Calculated properties

Crystal; Space group; Case; Functional; Remark; Result
Ca3Ir4Sn4; I-43m; -; optB88-vdW; -; theoretical band gap 0.0 eV
Cs₂WOBrCl₄; I4mm, tetragonal; -; GGA-PBEsol; doubtful: the average over energy may be far from the value at the Fermi level itself, and can even change the other way; density of states N(E) averaged over approximately E_F ± 0.4 eV 0.292 states/eV per atom
MgVN₂ (11-20); R-3m, rhombohedral; t_film = 4.3 Å; HSE; doubtful: this k-mesh is coarse for a metal; ionization potential (IP) 4.8 eV
Mg6AuZn; I4/mmm; -; vdW-DF-C09; -; density of states N(E) averaged over approximately E_F ± 0.2 eV 0.345 states/eV per atom
Hf₂TiTaN; P4/mmm, tetragonal; neutral Ta_Ti defect, 30-atom supercell, elemental reference states; GGA-PBEsol; -; E_form 0.5 eV
Hg₄Mg₈TeS₇Se₄; P3m1, trigonal; -; AM05; -; electron effective mass 0.12 m₀
TiZnIn2; P4/mmm; Au substituting for Zn, 1 in 8; r²SCAN; -; "length of lattice vector a 4.252 angstrom; unit cell dimension c 4.119 angstrom; doped-site bond distance d_avg, averaged over the 12 nearest neighbours 2.991 angstrom; ΔV_atom/V_atom 0.402 %"
ZrSi₂O₆ (001); C2/c, monoclinic; t_film = 5.1 Å; rigid-ion Morse (force field); -; surface energy 2.1 J m⁻²